Simulation summary

| Crystal | Functional | log10 of the dark current density [A/cm²] |
|---|---|---|
| Si layer (3 µm, dopant density 1.2e15 atoms/cm³) containing Te–Al defects | drift-diffusion with capture rates from HSE06-corrected PBE levels and PBE couplings | -21.6 |
| Se–Al in 4 µm of silicon, doped to 5e14 cm⁻³ | drift-diffusion with capture rates from HSE06-corrected PBE levels and PBE couplings | -19.3 |
| Ca defect in 3e16 cm⁻³ doped Ga20In16N36 of thickness 400 nm | SRH generation in a device model with HSE06 levels and capture coefficients | -23.9 |
| Te in a 1.9 µm thick Si layer doped at 1 × 10¹⁶ cm⁻³ | drift-diffusion with capture rates from HSE06-corrected PBE levels and PBE couplings | -19.2 |
| 8 micron thick silicon with a doping level of 3E14/cm³ and containing Te-Ga centers | drift-diffusion with capture rates from HSE06-corrected PBE levels and PBE couplings | -21.6 |